Calculated properties

TaTe2, sheet by GGA-PBEsol → work function 4.49 eV
ordered W0.5Mo0.5Te2, atomically thin sheet by GGA-PBE → work function 4.38 eV
Ge2PbC3, atomically thin sheet, strained +2.4% along both in-plane axes by GGA-PBEsol (remark: doubtful) → work function 4.33 eV
GaSbSe3, sheet by RPBE → work function 5.04 eV
TaS2, sheet, +1.5% biaxial strain in its plane by GGA-PBEsol → work function 5.99 eV
Hf3VS8, atomically thin sheet by GGA-PBE → work function 5.87 eV
TaSe2 (tantalum(IV) selenide), atomically thin sheet by LDA → work function 4.91 eV
NbWS4, atomically thin sheet by GGA-PBE → work function 5.92 eV
Cr2PbGeI2, atomically thin sheet, strained +1% along both in-plane axes by GGA-PBEsol (remark: doubtful) → work function 4.58 eV
Ca2FeO3Cl, atomically thin sheet, strained -1% along both in-plane axes by GGA-PBE → work function 4.82 eV
CuO (copper monoxide), atomically thin sheet, lattice fixed to that of SnO by GGA-PBEsol → work function 4.96 eV
TiSSe, sheet, -2.4% biaxial strain in its plane by GGA-PBE (remark: doubtful) → work function 5.46 eV
ordered Hf0.5Ti0.5SeTe, atomically thin sheet by GGA-PBE (remark: doubtful) → work function 4.83 eV
CrGeTe3, sheet, -2.4% biaxial strain in its plane by LDA → work function 4.81 eV
TiSe2, sheet by r2SCAN+rVV10 → work function 5.41 eV
WReS3Se, atomically thin sheet by MS2 (remark: doubtful) → work function 4.53 eV
SnSiTe, atomically thin sheet by HSE (remark: doubtful: this k-mesh is coarse for a metal) → work function 5.00 eV
VSe2 (vanadium(IV) selenide), atomically thin sheet by GGA-PBE → work function 4.99 eV
HfTaS2Te2, atomically thin sheet by GGA-PBEsol → work function 4.59 eV
Co2AsI, atomically thin sheet by rSCAN (remark: doubtful) → work function 4.56 eV
TiVO4, atomically thin sheet, in-plane uniaxial ε = +0.75%, ⊥ shortest lattice translation by WC → work function 6.26 eV
NbSe2 (niobium(IV) selenide), atomically thin sheet, uniaxially strained by +1% along a shortest lattice vector by GGA-PBE → work function 4.90 eV
Ga2SeTe2, atomically thin sheet by GGA-PBE (remark: doubtful) → work function 5.03 eV
TiOBr, sheet by r²SCAN → work function 4.85 eV